Simulation summary

| Compound | System | Theory | Remark | IR intensity per cell with the field normal to the surface [km/mol] |
|---|---|---|---|---|
| amorphous SiO2 with 4.1 OH per nm² | band of the symmetric Si-O stretch of O bonded to C and Si (mixed with the skeletal bend at Si bonded to C and three O; Si-C stretch of CH2 bonded to C and Si; one mode per cell) at the reacting site after the step O-H* + Si(nPr)(OMe)3 → O-Si(nPr)(OMe)2* + MeOH, 1.5 nm² cell | rev-vdW-DF2 | not checked against measurements; one small patch, and a learned potential made the glass; the product may have lower forms | 55 |
| H–Si(110) (one Si–H bond per surface Si) | band of the antisymmetric Hf-Cl stretch of Cl bonded to Hf (2 modes per cell) at the reacting site after the step Si-H* + HfCl4 → Si-HfCl3* + HCl, A_cell = 1.3 nm² | rev-vdW-DF2 | not checked against measurements; the product may have lower forms | 1.8 |